At the HSE06 on r2SCAN geometries level, an O atom (bonded to 1 In, 1 Ga and 2 Zn; 2.80 Å from the defect) at an O vacancy (charge 0; the missing O was bonded to 1 In, 2 Ga and 1 Zn; nearest metals Zn at 1.7 Å, Ga at 1.8 Å, Ga at 1.9 Å, In at 2.5 Å and Zn at 3.7 Å) in low-density non-crystalline InGaZnO₄ (mass density 5.24 g/cm³) (remark: such values missed their lab check; a learned potential made the glass; the sign means little, as η is near 1) shows a ¹⁷O quadrupolar coupling constant C_Q of -4.33 MHz.